First-principles data

1. Ca$_{2}$MnSbO$_{6}$ [C2/m], +3.6% shear deformation between [001] and [010]: PBEsol+DMFT (remark: not the ground state) largest paramagnetic-state d-shell local moment at long times 3.893 Bohr magnetons, maximum instantaneous local moment of a d shell 3.973 Bohr magnetons